DFT results

Q: What does r²SCAN give for ordered Ga0.6Al0.4P0.2As0.8 [R3m, rhombohedral]?
A: The lowest optical phonon at the zone centre (negative if imaginary) is 49.10 cm⁻¹.